DFT results

amorphous InGaZnO4 of low density (5.24 g/cm³), H atom (of a hydroxyl; nearest O at 0.969 and 2.35 Å; its O has In at 2.12 Å (which has 5 O), In at 2.19 Å (6 O)) at an O vacancy holding two H (charge +2; as one H on metal and a hydroxyl; the missing O was bonded to 2 In and 1 Ga; nearest metals Ga at 1.8 Å, In at 2.3 Å, In at 2.4 Å, Ga at 3.2 Å and In at 3.4 Å) / LAK on r2SCAN geometries (remark: such values missed their lab check, which had only other elements; a learned potential made the glass) / NQCC C_Q for ²H: 0.291 MHz / EFG asymmetry parameter η: 0.07